Task: estimate the PBE0-D3(BJ) result for the gas-phase reaction InCl(NMe2)2 → In(NMe2)2 + Cl (remark: a structure keeps a stray imaginary mode).
Answer: reactant In-Cl distance to the leaving group 2.338 Å, overall Wiberg-Mayer bond order between the leaving ligand and the rest of the complex 0.86, k<sub>rel</sub> (relaxed force constant) of the bond undergoing dissociation 194 N/m, total Bader charge of the departing ligand in the reactant complex -0.62 e and vertical electronic dissociation energy (unrelaxed fragments) 414 kJ mol⁻¹

Q: What does PBE0-D3(BJ) give for the gas-phase reaction InCl2(OEt) → InCl(OEt) + Cl?
A: The reactant In-Cl distance to the leaving group is 2.312 Å, the overall Wiberg-Mayer bond order between the leaving ligand and the rest of the complex is 0.89, the k<sub>rel</sub> (relaxed force constant) of the bond undergoing dissociation is 213 N/m, the total Bader charge of the departing ligand in the reactant complex is -0.57 e and the vertical electronic dissociation energy (unrelaxed fragments) is 368 kJ mol⁻¹.